DFT results

Task: estimate the rVV10 result for C$_{23}$H$_{25}$NO$_{4}$ (space group P$\bar{1}$) (2 GPa) (remark: doubtful: the cell isn't fully relaxed; without LO-TO splitting).
Answer: highest-frequency Γ mode without LO–TO splitting 3175 1/cm